ZrTeSe [P3m1, #156] by HSE -> theoretical lowest direct bandgap 0.95 eV, theoretical band gap in the presence of spin-orbit coupling 0.00 eV
SrPb₂P₂ [R3̄m, #166] by HSE -> theoretical lowest direct bandgap 0.41 eV, theoretical band gap in the presence of spin-orbit coupling 0.19 eV, theoretical smallest same-k valence-to-conduction gap with SOC 0.19 eV
NaSrSb [P6̄2m, #189] by HSE -> theoretical lowest direct bandgap 1.58 eV, theoretical band gap in the presence of spin-orbit coupling 1.43 eV, theoretical smallest same-k valence-to-conduction gap with SOC 1.43 eV
CaYCuSe3 [P21/m] by HSE -> theoretical lowest direct bandgap 1.44 eV, theoretical band gap in the presence of spin-orbit coupling 1.43 eV
FrVI₃ [P6₃/mmc, #194] by HSE -> theoretical lowest direct bandgap 3.79 eV, theoretical band gap in the presence of spin-orbit coupling 3.65 eV
Cu₂MnGeTe₂S₂ [C2, #5] by r²SCAN -> theoretical lowest direct bandgap 0.61 eV, theoretical band gap in the presence of spin-orbit coupling 0.56 eV
Rb₂SrPb₂S₄ [C2/m, #12] by HSE -> theoretical lowest direct bandgap 1.95 eV, theoretical band gap in the presence of spin-orbit coupling 1.80 eV, theoretical smallest same-k valence-to-conduction gap with SOC 1.80 eV
CsCo₂RhCl₈ [R3̄, #148] by HSE -> theoretical lowest direct bandgap 3.08 eV
Tl4NpO5 [I4/m] by HSE -> theoretical lowest direct bandgap 2.55 eV
olivine magnesium manganese orthosilicate by r2SCAN+U -> theoretical lowest direct bandgap 3.65 eV
C₁₆H₁₆NOP [P2₁, #4] by HSE -> theoretical lowest direct bandgap 3.96 eV, theoretical band gap in the presence of spin-orbit coupling 3.96 eV
ordered Rb₀.₅Li₀.₅DyO₂ [Cmcm, #63] by HSE (remark: 4f levels left out) -> theoretical lowest direct bandgap 5.11 eV
RbMgPdCl₆ [C2, #5] by HSE -> theoretical lowest direct bandgap 1.87 eV
CeTcH₄ [Ama2, #40] by HSE -> theoretical lowest direct bandgap 2.11 eV
KTl₂GaF₆ [Fm3̄m, #225] by HSE -> theoretical lowest direct bandgap 5.89 eV, theoretical band gap in the presence of spin-orbit coupling 5.67 eV, theoretical smallest same-k valence-to-conduction gap with SOC 5.67 eV
RbEuP₄O₁₂ [P2₁/c, #14] by HSE -> theoretical lowest direct bandgap 3.72 eV